Simulation summary

| compound | system | functional | ⟨d(Ti–Cl)⟩ [Å] | average Ti=O bond length [Å] | average titanium–water bond length [Å] | number of H-bonds donated by the solute to the outer waters | count of accepted hydrogen bonds from outer-sphere water |
|---|---|---|---|---|---|---|---|
| [TiOCl(H2O)4]⁺(aq) | S = 0 state in an octahedral environment | B3LYP-D4/C-PCM with 12 explicit outer waters | 2.351 | 1.639 | 2.191 | 8 | 2 |